When the reaction in which AlH inserts into the bond between H₃CH₂Si and SH is calculated with CCSD(T) (Psi4, basis: cc-pV(T+d)Z), the entrance-channel well depth is 24.18 kJ mol⁻¹.
We ran r2SCAN (our DFT code, on a learned potential's structure, mesh ang: 23.5) on the copper sigma-11 (332) grain boundary and found that its GB energy is 0.823 J m-2.
We ran r2SCAN (VASP, on a learned potential's structure, cutoff ev: 450, mesh ang: 32, semicore: True) on a (112̄2) grain boundary in Ru with S at interstitial site 1 and vacancies at both the expanded site and the compressed site and found that its segregation energy per defect is -1.66 eV.
When the insertion reaction GeH(NH₂) + FH₂Si–Cl → FH₂Si–GeH(NH₂)–Cl is calculated with MP2 (PySCF, basis: jun-cc-pV(Q+d)Z), the energy of reaction is -55.37 kJ mol⁻¹.
We ran CCSD(T) at the basis limit on the reaction in which Al(OH) inserts into the bond between HOH₂Si and SeH and found that its entrance-channel well depth is 30.14 kJ mol⁻¹, its insertion barrier height is 69.22 kJ mol⁻¹ and its energy of reaction is -108.66 kJ mol⁻¹.
When B for Si in the film (site 12, with 4 Ti and 4 Si as neighbours) at a contact of amorphous Ti0.33Si0.67 on Si, sample 1 is calculated with HSE06 + spin-orbit coupling, the segregation energy relative to the bulk is -0.91 eV and the ΦBn shift is 0.051 eV.
When a Σ5(310) Co grain boundary with P at interstitial site 2 and B at the loose substitutional site is calculated with DFT (r2SCAN), the grain-boundary free volume is 0.840 Å and the RA is 1.071 fΩ m².
We ran hybrid DFT (HSE06) on B hopping along Si⁰-Si³⁺-S(for O) at a Si(110)/SiO2 interface, model C (entry 1: Si-Si 2.43 Å, Si-O-Si 123°) at -3.0% strain with charge +1 and found that its energy difference for the hop (final minus initial) is 0.150 eV.
When atomic oxygen on a Ti monolayer on Zr/Ti(0001) is calculated with the mean of r2SCAN and BEEF-vdW (remark: a layer is far from its own lattice), the Ead of O at 1/4 ML coverage is -6.36 eV, the change in work function at a coverage of 1/4 monolayer is -0.10 eV and the ΔE_swap of the top two layers with O adsorbed is 0.19 eV atom⁻¹.
We ran BEEF-vdW (VASP, free layers: 3, layers: 6) on O₂ on O-covered Ti(0001) (θO = 3/4 ML) and found that its Ea for O₂ dissociation is 0.00 eV, its adsorption energy of dissociatively adsorbed O₂ is -9.17 eV and its WF before O₂ adsorption is 5.03 eV.
We ran r2SCAN (our DFT code, on VASP's structure) on sample 2 of the Ge/amorphous Ti₀.₅₀Ge₀.₅₀ junction with Ge replaced by Se at site 7 of the film (neighbour shell of 4 Ti and 1 Ge) and found that its segregation energy relative to the bulk is -2.78 eV and its ΦBn shift is 0.021 eV.
We ran r2SCAN (our DFT code, free layers: 2, k points: 12, layers: 4) on oxygen on a monolayer of Ir on Ru on Os(0001) and found that its adsorption energy E_ads of the O added between 1/2 and 1 ML is -0.31 eV.
We ran LDA (CP2K, on a learned potential's structure) on a Σ11(113) GB in Cu with interstitial S at site 1 and found that its RA is 0.943 fΩ m².
We ran BEEF-vdW (VASP) on oxygen on a monolayer of Rh on Ir on Rh(111) at +1% strain and found that its Ead of O at 1/4 ML coverage is -1.73 eV and its differential O adsorption energy from 1/4 to 1/2 ML is -1.31 eV.
When the germanium jump along the O–Sn–O linkage, where tin substitutes for Si⁴⁺, around site 24 (Si–O–Si bond angles 143° and 150°) in Si(110)–SiO₂ interface model A strained by +4.0% is calculated with hybrid DFT (HSE06), the formation energy (reference: atom in c-Si) is 1.95 eV.
When interstitial As in the amorphous film of an a-Ti₀.₆₂(Si,Ge)0.38/Si₀.₅Ge₀.₅ contact (site 1, 4 Ti, 2 Ge and 1 Si neighbors, sample 4) is calculated with HSE06 + spin-orbit coupling, the segregation energy relative to the bulk is -0.89 eV and the ΦBn shift is 0.032 eV.
We ran HSE06 (CP2K, on relaxed structures, spin orbit: False, test path: True) on the Si⁰ → Si³⁺ → O diffusion pathway of Ga at the rough Si(001)–SiO₂ boundary (entry 2, Si–Si = 2.27 Å, Si–O–Si = 124°, charge state +1) and found that its hopping barrier is 4.55 eV.
When substitutional B on Si site 1 of plane 3, with 4 Si nearest neighbors, in sample 1 of an amorphous Ni₀.₅₀Si₀.₅₀ contact to Si is calculated with HSE06 + spin-orbit coupling, the segregation energy relative to the bulk is -0.57 eV and the ΦBn shift is 0.467 eV.
We ran the mean of r2SCAN and BEEF-vdW on O₂ on O-covered Al(111) (θO = 1/4 ML) and found that its Ea for O₂ dissociation is 0.00 eV, its adsorption energy of dissociatively adsorbed O₂ is -9.66 eV and its WF before O₂ adsorption is 4.07 eV.
We ran r2SCAN (VASP, relaxed, cutoff ev: 600, force limit: 0.015) on the Si²⁺–O–Si²⁺ diffusion pathway for Li across bridge 15 (Si–O–Si = 143°) at the model B Si(001)–SiO₂ interface (charge state +1) and found that its energy difference for the hop (final minus initial) is -0.120 eV.
We ran CCSD(T) at the basis limit on the insertion of Al(GeH3) into H3Si-GeH3 and found that its insertion barrier height is 33.32 kJ mol⁻¹ and its energy of reaction is -130.62 kJ mol⁻¹.
We ran HSE06 (VASP, on a learned potential's structure) on N hopping along O-Si⁴⁺-O in amorphous SiO2, model A (around 79: Si-O-Si 137° and 138°) and found that its energy difference for the hop (final minus initial) is -0.07 eV.
When the insertion of Al(SiH3) into H3Si-I is calculated with CCSD(T) at the basis limit, the entrance-channel well depth is 21.24 kJ mol⁻¹, the insertion barrier height is 8.13 kJ mol⁻¹ and the energy of reaction is -202.77 kJ mol⁻¹.
We ran DFT (r2SCAN) on a substitutional boron impurity at the a-Ti₀.₅₀(Si,Ge)0.50-on-Si₀.₅Ge₀.₅ contact (sample 13, atomic plane 1, Si site 1, first shell of 2 Ge and 2 Si) and found that its volume expansion caused by the dopant is -11.2 Å^3, its energy remaining after the dopant is removed is 0.00011 eV and its unrecovered volume change after removing the dopant (magnitude) is 0.26 Å^3.